Computed values

When TaBS (P-3m1) is calculated with r²SCAN+rVV10, the magnetization M is 0.00 μ_B/atom.
We ran r²SCAN+rVV10 on VS2Br2 (C2/m) and found that its magnetization M is 0.00 μ_B/atom.
We ran r²SCAN+rVV10 on NH4SiBr3 (R3c) and found that its magnetization M is 0.00 μ_B/atom.
We ran r²SCAN on TaMnCo2 (P4/mmm) and found that its magnetization M is 1.49 μ_B/atom.
When SiAsH (R3c) is calculated with r²SCAN+rVV10, the magnetization M is 0.00 μ_B/atom.
We ran r²SCAN on NiZrS2 (P3m1) and found that its magnetization M is 0.00 μ_B/atom.
When V2P (P4/nmm) is calculated with PBE, the magnetization M is 0.00 μ_B/atom.
We ran r²SCAN+rVV10 on RbCr2OSe2 (P4/mmm) and found that its magnetization M is 0.00 μ_B/atom.
When β-tridymite silicon(IV) oxide is calculated with PBE, the magnetization M is 0.00 μ_B/atom.
When RbFeF5 (Cm) is calculated with r²SCAN+U (remark: the magnetic order is undecided), the magnetization M is 0.57 μ_B/atom.
When TlPb2InSe4 (Cmcm) is calculated with r²SCAN+rVV10, the magnetization M is 0.00 μ_B/atom.
When TiSe (titanium(II) selenide) (Pm-3m) is calculated with PBE, the magnetization M is 0.00 μ_B/atom.
When Rb2TaNbO6 (Pmm2) is calculated with r²SCAN, the magnetization M is 0.00 μ_B/atom.
When Rb2Os2O9 (R-3m) is calculated with r²SCAN, the magnetization M is 0.00 μ_B/atom.
We ran r²SCAN on Sm2Mg3In (R-3m) (remark: 4f moments left out) and found that its magnetization M is 0.00 μ_B/atom.
When Li8Fe3Pd9 (P4/mmm) is calculated with r²SCAN (remark: the magnetic order is undecided), the magnetization M is 0.47 μ_B/atom.